DFT results

ferroelectric LiNbO3, substitutional Mo on the Nb site (Mo_Nb), atoms exchanged with reservoirs of the pure elements by r2SCAN with HSE06 band edges (remark: not checked against measurements) → midgap formation energy 2.17 eV, q minimizing the formation energy E_f(q) at E_F = E_g/2 above the VBM 1 e
MeNH2 adsorbed on amorphous SiO2 with 4.1 OH per nm², intact molecule, surface coverage 0.69 nm^-2 by HSE06-D3//r2SCAN+rVV10 (remark: the same calculation in r2SCAN+rVV10 missed its lab check; one small patch, and a learned potential made the glass; the surface is metastable, as it has a lower form) → electronic adsorption energy ΔE_ads, exothermic negative -1.01 eV
Pt2CdZn [P4/mmm, no. 123] by RPBE + Boltzmann transport with electron-phonon scattering (remark: the same calculation in r2SCAN missed its lab check on Hall coefficients for a constant mean free path) → low-field ordinary Hall constant at 295 K for a field applied along the a direction (positive if hole-like) 0.018 ×10⁻¹⁰ m³/C, ordinary Hall coefficient R_0 in the low-field limit (T = 295 K, H ∥ c, negative for electrons) 1.43 ×10⁻¹⁰ m³/C, ordinary Hall coefficient R_0 in the weak-field limit at 295 K, averaged over directions (negative for electron-like carriers) 0.490 ×10⁻¹⁰ m³/C, Hall mobility μ_H limited by electron-phonon scattering (T = 295 K, from orientationally averaged quantities) 12 cm² V⁻¹ s⁻¹
barium-doped ZrO2 in the polar Pca2_1 phase, Ba on 3.12% of cation sites with compensating V_O on 1.56% of O sites, (111) film, +2% biaxial strain, Zr31BaO63 SQS cell, homogeneous polarization switching with polar and spacer layers interchanged by r²SCAN (remark: the same calculation in r2SCAN+rVV10 missed its lab check; real films switch at far lower fields) → theoretical intrinsic coercivity from the steepest slope of the polarization-reversal path, forward 6.6 MV/cm, backward intrinsic coercive field (maximum-slope estimate from the switching path) 6.3 MV/cm